DFT results

According to r²SCAN+D4, GaAlTe2 in No. 187 has a mass per unit volume of 4.70 g/cm^3 and an energy relative to competing phases of 9 meV per atom. According to DFT (r2SCAN), the (221) surface of Y3Al in Pm-3m has a surface energy σ of 1.06 J m⁻². According to r²SCAN+U fit to orders, Monte Carlo, KNiF4 in No. 63 (transition: Néel) has a T_N (fit to magnetic configurations) of 100 K. According to DFT (PBE), LaIrS3 in No. 62 has a mass per unit volume of 7.18 g/cm^3, an energy relative to competing phases of 9 meV per atom and a cohesive energy E_c of 5.43 eV/atom.